DFT results

Within DFT (r2SCAN), Mg3Pd2In (space group P4/mmm) is found to have an electric field gradient Vzz at Pd of 3.34 ×10²¹ V/m², a palladium electric field gradient (EFG) asymmetry parameter of 0.00, a Pd quadrupolar coupling constant CQ (absolute value) of 53.3 MHz, a Pd NQR frequency ν_NQR (highest line) of 16.0 MHz, an electric field gradient Vzz at In of -0.92 ×10²¹ V/m² and an indium electric field gradient (EFG) asymmetry parameter of 0.00.
K4OBrCl (space group Cmcm) was studied in r2SCAN+rVV10, where its electric field gradient Vzz at O equals 1.27 ×10²¹ V/m², its oxygen electric field gradient (EFG) asymmetry parameter equals 0.01, its O quadrupolar coupling constant CQ (absolute value) equals 0.785 MHz, its O NQR frequency ν_NQR (highest line) equals 0.235 MHz, its electric field gradient Vzz at Br equals -2.59 ×10²¹ V/m² and its bromine electric field gradient (EFG) asymmetry parameter equals 0.19.
Zr2AuN (space group Cmcm) was studied in DFT (r2SCAN), where its electric field gradient Vzz at N equals -0.30 ×10²¹ V/m², its nitrogen electric field gradient (EFG) asymmetry parameter equals 0.95, its N quadrupolar coupling constant CQ (absolute value) equals 0.149 MHz and its N NQR frequency ν_NQR (highest line) equals 0.147 MHz.
UCu2As2 (space group P-3m1) was studied in DFT (r2SCAN), where its electric field gradient Vzz at Cu equals 0.51 ×10²¹ V/m², its copper electric field gradient (EFG) asymmetry parameter equals 0.00, its Cu quadrupolar coupling constant CQ (absolute value) equals 2.72 MHz, its Cu NQR frequency ν_NQR (highest line) equals 1.36 MHz, its electric field gradient Vzz at As equals -1.17 ×10²¹ V/m² and its arsenic electric field gradient (EFG) asymmetry parameter equals 0.00.
NaLa2SbO6 (space group R-3) was studied in DFT (r2SCAN), where its electric field gradient Vzz at O equals 5.79 ×10²¹ V/m², its oxygen electric field gradient (EFG) asymmetry parameter equals 0.51, its O quadrupolar coupling constant CQ (absolute value) equals 3.59 MHz and its O NQR frequency ν_NQR (highest line) equals 1.03 MHz.
Sr2NiIr3Ge4 (space group P-4m2) was studied in DFT (r2SCAN), where its electric field gradient Vzz at Sr equals 2.61 ×10²¹ V/m², its strontium electric field gradient (EFG) asymmetry parameter equals 0.50, its Sr quadrupolar coupling constant CQ (absolute value) equals 19.2 MHz, its Sr NQR frequency ν_NQR (highest line) equals 3.14 MHz, its electric field gradient Vzz at Ni equals -2.35 ×10²¹ V/m² and its nickel electric field gradient (EFG) asymmetry parameter equals 0.00.
NaCe2(PO4)3 (space group Cc) was studied in DFT (r2SCAN), where its electric field gradient Vzz at Na equals 1.01 ×10²¹ V/m², its sodium electric field gradient (EFG) asymmetry parameter equals 0.47, its Na quadrupolar coupling constant CQ (absolute value) equals 2.54 MHz and its Na NQR frequency ν_NQR (highest line) equals 1.31 MHz.
Within DFT (r2SCAN), NbRh6Zn5 (space group Cmmm) is found to have an electric field gradient Vzz at Nb of 0.48 ×10²¹ V/m², a niobium electric field gradient (EFG) asymmetry parameter of 0.18, a Nb quadrupolar coupling constant CQ (absolute value) of 3.72 MHz and a Nb NQR frequency ν_NQR (highest line) of 0.619 MHz.
Ag3BiSe3 (space group R3c) was studied in r2SCAN+rVV10, where its electric field gradient Vzz at Ag equals -12.5 ×10²¹ V/m², its silver electric field gradient (EFG) asymmetry parameter equals 0.68, its electric field gradient Vzz at Bi equals -17.8 ×10²¹ V/m², its bismuth electric field gradient (EFG) asymmetry parameter equals 0.00, its Bi quadrupolar coupling constant CQ (absolute value) equals 181 MHz and its Bi NQR frequency ν_NQR (highest line) equals 30.2 MHz.
LaRu2Ge2B (space group P4/mmm) was studied in DFT (r2SCAN), where its electric field gradient Vzz at B equals 1.67 ×10²¹ V/m², its boron electric field gradient (EFG) asymmetry parameter equals 0.00, its B quadrupolar coupling constant CQ (absolute value) equals 1.64 MHz and its B NQR frequency ν_NQR (highest line) equals 0.818 MHz.
Within r2SCAN+rVV10, KBrF (space group I4/mmm) is found to have an electric field gradient Vzz at K of 0.67 ×10²¹ V/m², a potassium electric field gradient (EFG) asymmetry parameter of 0.00, a K quadrupolar coupling constant CQ (absolute value) of 0.982 MHz, a K NQR frequency ν_NQR (highest line) of 0.491 MHz, an electric field gradient Vzz at Br of 97.8 ×10²¹ V/m² and a bromine electric field gradient (EFG) asymmetry parameter of 0.00.
Within DFT (r2SCAN), Sc2Pd9Sb (space group P4/mmm) is found to have an electric field gradient Vzz at Sc of 0.36 ×10²¹ V/m², a scandium electric field gradient (EFG) asymmetry parameter of 0.00, a Sc quadrupolar coupling constant CQ (absolute value) of 1.89 MHz, a Sc NQR frequency ν_NQR (highest line) of 0.406 MHz, an electric field gradient Vzz at Sb of 2.56 ×10²¹ V/m² and an antimony electric field gradient (EFG) asymmetry parameter of 0.00.